Calculated properties

Task: estimate the r2SCAN+U result for HfVO4 (space group P2/c) (temperature: 300).
Answer: four-phonon scattering fraction for heat-carrying modes at 300 K from the Boltzmann transport equation with r2SCAN+U 4.0 % and MFP above which phonons contribute half of κL at 300 K from the Boltzmann transport equation with r²SCAN+U 40.1 nm

Q: What does r2SCAN+U give for Sc2MoO6 (space group P42/mnm)?
A: The four-phonon scattering fraction for heat-carrying modes at 300 K from the Boltzmann transport equation with r2SCAN+U is 12.0 %.

Q: What does r2SCAN+U give for O'3-NaNiO2 (space group C2/m) (temperature: 300, grain: 20)?
A: The four-phonon scattering fraction for heat-carrying modes at 300 K from the Boltzmann transport equation with r2SCAN+U is 8.2 % and the MFP above which phonons contribute half of κL at 300 K from the Boltzmann transport equation with r²SCAN+U is 18.6 nm.

Task: estimate the r2SCAN+U result for Zn2Ti3O8 (space group P63mc).
Answer: four-phonon scattering fraction for heat-carrying modes at 300 K from the Boltzmann transport equation with r2SCAN+U 14.3 % and gain in phonon thermal conductivity at 300 K with a single isotope per element (r2SCAN with a Hubbard U) 0.9 %

Task: estimate the r2SCAN+U+rVV10 result for VOCl (space group Pmmn).
Answer: four-phonon scattering fraction for heat-carrying modes at 300 K from the Boltzmann transport equation with r2SCAN+U 19.1 % and MFP above which phonons contribute half of κL at 300 K from the Boltzmann transport equation with r²SCAN+U 48.9 nm

Q: What does r2SCAN+U give for Al2MoO6 (space group P4_2/mnm)?
A: The four-phonon scattering fraction for heat-carrying modes at 300 K from the Boltzmann transport equation with r2SCAN+U is 4.0 %.

Task: estimate the r2SCAN+U result for Sr2MnO4 (space group I4/mmm) (temperature: 300).
Answer: four-phonon scattering fraction for heat-carrying modes at 300 K from the Boltzmann transport equation with r2SCAN+U 6.0 % and MFP above which phonons contribute half of κL at 300 K from the Boltzmann transport equation with r²SCAN+U 44.9 nm

Q: What does r2SCAN+U give for Dy2MgReO6 (space group P21/c) (temperature: 300)?
A: The four-phonon scattering fraction for heat-carrying modes at 300 K from the Boltzmann transport equation with r2SCAN+U is 12.0 % and the MFP above which phonons contribute half of κL at 300 K from the Boltzmann transport equation with r²SCAN+U is 56.7 nm.

Task: estimate the r2SCAN+U result for Ni4SnGeO8 (space group Immm) (temperature: 300).
Answer: four-phonon scattering fraction for heat-carrying modes at 300 K from the Boltzmann transport equation with r2SCAN+U 3.8 % and MFP above which phonons contribute half of κL at 300 K from the Boltzmann transport equation with r²SCAN+U 48.3 nm

Q: What does r2SCAN+U give for Cu5O2(AsO4)2 (space group P-1) (temperature: 300)?
A: The four-phonon scattering fraction for heat-carrying modes at 300 K from the Boltzmann transport equation with r2SCAN+U is 18.0 % and the MFP above which phonons contribute half of κL at 300 K from the Boltzmann transport equation with r²SCAN+U is 15.2 nm.

Task: estimate the r2SCAN+U result for NaCuO (space group I4/mmm).
Answer: four-phonon scattering fraction for heat-carrying modes at 300 K from the Boltzmann transport equation with r2SCAN+U 10.7 %

Q: What does r2SCAN+U+rVV10 give for MgMo2O4 (space group Fd-3m)?
A: The four-phonon scattering fraction for heat-carrying modes at 300 K from the Boltzmann transport equation with r2SCAN+U is 22.0 % and the MFP above which phonons contribute half of κL at 300 K from the Boltzmann transport equation with r²SCAN+U is 144.0 nm.

Q: What does r2SCAN+U+rVV10 give for BiCu3Co4O12 (space group Im-3)?
A: The four-phonon scattering fraction for heat-carrying modes at 300 K from the Boltzmann transport equation with r2SCAN+U is 8.0 % and the MFP above which phonons contribute half of κL at 300 K from the Boltzmann transport equation with r²SCAN+U is 88.0 nm.

Q: What does r2SCAN+U give for Rb2NaCuF6 (space group Fm-3m) (temperature: 300)?
A: The four-phonon scattering fraction for heat-carrying modes at 300 K from the Boltzmann transport equation with r2SCAN+U is 18.2 % and the MFP above which phonons contribute half of κL at 300 K from the Boltzmann transport equation with r²SCAN+U is 25.6 nm.

Task: estimate the r2SCAN+U result for Tl2TiO3 (space group Pnma).
Answer: four-phonon scattering fraction for heat-carrying modes at 300 K from the Boltzmann transport equation with r2SCAN+U 18.2 %

Q: What does r2SCAN+U give for Ba2Cu2O5 (space group Pna2_1)?
A: The four-phonon scattering fraction for heat-carrying modes at 300 K from the Boltzmann transport equation with r2SCAN+U is 6.7 %.

Q: What does r2SCAN+U+rVV10 give for α-Cu(IO3)2?
A: The four-phonon scattering fraction for heat-carrying modes at 300 K from the Boltzmann transport equation with r2SCAN+U is 10.5 % and the MFP above which phonons contribute half of κL at 300 K from the Boltzmann transport equation with r²SCAN+U is 18.1 nm.

Q: What does r2SCAN+U give for CaCu2V2O8 (space group P-1) (temperature: 300)?
A: The four-phonon scattering fraction for heat-carrying modes at 300 K from the Boltzmann transport equation with r2SCAN+U is 13.0 % and the MFP above which phonons contribute half of κL at 300 K from the Boltzmann transport equation with r²SCAN+U is 24.1 nm.

Q: What does r2SCAN+U give for NiSO4 (space group Cmcm) (temperature: 300)?
A: The four-phonon scattering fraction for heat-carrying modes at 300 K from the Boltzmann transport equation with r2SCAN+U is 7.6 % and the MFP above which phonons contribute half of κL at 300 K from the Boltzmann transport equation with r²SCAN+U is 26.5 nm.